Computed values

Crystal; Space group; Theory; Density of states within about 0.4 eV of the Fermi energy [states/eV per atom]
Ni5Te8; P-3m1; PBE; 0.611